DFT results

interstitial C near the interface of nitrided SiO2 on 4H-SiC(11-20), 2.3 Å into the 4H-SiC from interface 2, bonded to 1 C + 1 N + 1 Si at charge +2, bonded to 4 Si at charge -1 by HSE (remark: one site in one model; the defect moves or rebonds away from this site; its depth differs with its charge; this method missed its lab check) => E(0/-1) − E$_{V}$ in terms of the 4H-SiC valence band edge 3.05 eV, 0/-1 transition level below the CBM of 4H-SiC 0.08 eV, 0/-1 CTL referenced to the VBM of amorphous SiO$_{2}$ 5.65 eV, depth of the (0/-1) defect level below the conduction band edge of amorphous SiO$_{2}$ 1.83 eV